Task: estimate the HSE06 hybrid DFT result for CuNiAlF<sub>6</sub> [P-31c].
Answer: calculated band gap 3.03 eV

Q: What does r2SCAN meta-GGA give for Zn<sub>2</sub>(SO<sub>3</sub>)(SO<sub>4</sub>) [P-1]?
A: The electrons per atom (filled shells, Zn 3d) is 10, the band centre from the valence band top (filled shells, Zn 3d) is -5.03 eV, the electrons per atom (filled shells, S 3p) is 1.6, the band centre from the valence band top (filled shells, S 3p) is -6.02 eV, the electrons per atom (filled shells, O 2p) is 5.0 and the band centre from the valence band top (filled shells, O 2p) is -3.90 eV.

Q: What does r2SCAN meta-GGA give for Gd6H2C3O [C2/m]?
A: The plasma frequency is 1.85 eV, the rms Fermi velocity is 3.31 ×10⁵ m/s, the resistivity times mean free path is 50.7 ×10⁻¹⁶ Ω m², the lowest plasma frequency is 1.42 eV, the highest plasma frequency is 2.30 eV and the resistivity times mean free path along best axis is 33.2 ×10⁻¹⁶ Ω m².

Task: estimate the r2SCAN meta-GGA result for Y<sub>8</sub>GaP<sub>3</sub>Se<sub>4</sub> [R-3m].
Answer: electrons per atom (filled shells, Y 4d) 2.0, electrons per atom (filled shells, Ga 4s) 1.2, band centre from the Fermi level (filled shells, Ga 4s) -6.11 eV, electrons per atom (filled shells, Ga 4p) 2.6, band centre from the Fermi level (filled shells, Ga 4p) -1.14 eV and electrons per atom (filled shells, P 3p) 4.0

Q: What does r2SCAN meta-GGA give for HfCuGa [P6<sub>3</sub>/mmc]?
A: The interband ε2 (3 eV) is 11 and the interband ε2 (5 eV) is 12.

Task: estimate the r2SCAN meta-GGA result for Sc<sub>2</sub>NiAs [Amm2].
Answer: states at the Fermi level per eV per atom of its element (Sc 3d) 0.58, states at the Fermi level per eV per atom of its element (Ni 3d) 0.27, states at the Fermi level per eV per atom of its element (As 4s) 0.005 and states at the Fermi level per eV per atom of its element (As 4p) 0.055

Task: estimate the r2SCAN meta-GGA result for Y<sub>3</sub>SnN [Pm-3m].
Answer: interband ε2 (0.5 eV) 1.9, interband ε2 (0.75 eV) 0.67, interband ε2 (1 eV) 19, interband ε2 (1.25 eV) 30, interband ε2 (1.5 eV) 19 and interband ε2 (2 eV) 7.5

Task: estimate the r2SCAN meta-GGA result for Mo<sub>2</sub>Co<sub>6</sub>P<sub>3</sub> [Pmmn].
Answer: mean Bader charge (Mo) 0.82 e, mean Bader charge (Co) 0.11 e and mean Bader charge (P) -0.76 e

Q: What does r2SCAN meta-GGA give for ScFeCo<sub>2</sub>Sb<sub>2</sub> [Pmn2<sub>1</sub>]?
A: The site moments (Sc) is -0.04 μB and the site moments (Fe) is 3.04 μB.

Task: estimate the r2SCAN+U result for Ag<sub>5</sub>Cu<sub>3</sub>(PO<sub>4</sub>)<sub>4</sub> [C2/c].
Answer: formation energy -1.53 eV per atom

Task: estimate the r2SCAN+rVV10 result for Na<sub>2</sub>CaPbCl<sub>6</sub> [R3].
Answer: energy above hull 32 meV/atom, cohesive energy 3.65 eV/atom, density 3.14 g/cm³ and formation energy with spin-orbit coupling -2.077 eV/atom

Q: What does r2SCAN meta-GGA give for MnIrSi [Pnma]?
A: The electrons per atom (filled shells, Mn 3d) is 5.6, the band centre from the Fermi level (filled shells, Mn 3d) is -3.29 eV, the electrons per atom (filled shells, Ir 5d) is 8.2, the band centre from the Fermi level (filled shells, Ir 5d) is -3.88 eV, the electrons per atom (filled shells, Si 3p) is 3.1 and the band centre from the Fermi level (filled shells, Si 3p) is -4.81 eV.

Q: What does r2SCAN+rVV10 give for Sr<sub>2</sub>YGeSe<sub>5</sub> [Cmc2<sub>1</sub>]?
A: The states at the Fermi level per eV per atom of its element (Sr 4d) is 0.008, the states at the Fermi level per eV per atom of its element (Y 4d) is 0.024, the states at the Fermi level per eV per atom of its element (Ge 4s) is 0.11, the states at the Fermi level per eV per atom of its element (Ge 4p) is 0.041 and the states at the Fermi level per eV per atom of its element (Se 4p) is 0.035.

Task: estimate the r2SCAN+rVV10 result for LaIn<sub>2</sub>Sb [P4/mmm].
Answer: plasma frequency 6.22 eV, rms Fermi velocity 8.76 ×10⁵ m/s, resistivity times mean free path 11.7 ×10⁻¹⁶ Ω m², lowest plasma frequency 5.99 eV, highest plasma frequency 6.66 eV and resistivity times mean free path along best axis 10.5 ×10⁻¹⁶ Ω m²

Q: What does r2SCAN+rVV10 give for Na4La3YTe8 [R-3m]?
A: The calculated band gap with spin-orbit coupling is 1.44 eV.

Task: estimate the r2SCAN meta-GGA result for RbSF<sub>5</sub> [Pnma].
Answer: mean Bader basin volume (Rb) 26.0 Å³, mean Bader basin volume (S) 10.2 Å³ and mean Bader basin volume (F) 15.1 Å³

Task: estimate the r2SCAN+rVV10 result for Cs<sub>2</sub>LiCaCl<sub>5</sub> [Cmc2<sub>1</sub>].
Answer: field gradient Vzz (Li) 0.121 ×10²¹ V/m², field gradient's asymmetry (Li) 0.54, quadrupole coupling size (Li) 0.117 MHz, highest NQR line (Li) 0.061 MHz, field gradient Vzz (Ca) 1.93 ×10²¹ V/m² and field gradient's asymmetry (Ca) 0.84

Q: What does HSE06 hybrid DFT give for Cu<sub>2</sub>OI [I-42d]?
A: The sizes of the largest moments within atomic spheres (Cu) is 0.37 μB, the sizes of the largest moments within atomic spheres (O) is 0.18 μB and the sizes of the largest moments within atomic spheres (I) is 0.12 μB.

Q: What does r2SCAN shifted to the HSE06 gap give for K<sub>2</sub>TlGa<sub>3</sub>F<sub>12</sub> [R-3m]?
A: The refractive index at 589 nm (across c) is 1.50 and the refractive index at 589 nm (along c) is 1.52.

Task: estimate the r2SCAN meta-GGA result for ZrTiCN [R3m].
Answer: quadrupole coupling size (N) 0.148 MHz and highest NQR line (N) 0.111 MHz

Q: What does r2SCAN meta-GGA give for Zr<sub>2</sub>TiN [Immm]?
A: The colour CIELAB (L*) is 77, the colour CIELAB (a*) is 0.00, the colour CIELAB (b*) is 4 and the colour CIELAB (C*) is 4.

Q: What does r2SCAN meta-GGA give for RhPd3B2 [C2/m]?
A: The states at the Fermi level per eV per atom of its element (Rh 4d) is 0.33, the states at the Fermi level per eV per atom of its element (Pd 4d) is 0.22 and the states at the Fermi level per eV per atom of its element (B 2p) is 0.13.

Task: estimate the r2SCAN+U result for Cs<sub>2</sub>RbCrO<sub>4</sub> [C2].
Answer: magnetic moment 0.12 μB per atom

Q: What does r2SCAN meta-GGA give for La<sub>2</sub>Rh<sub>4</sub>GaAs<sub>3</sub> [P-4m2]?
A: The nearest neighbours (Rh–As) is 2.45 Å, the nearest neighbours (Rh–Ga) is 2.49 Å and the nearest neighbours (La–Rh) is 3.26 Å.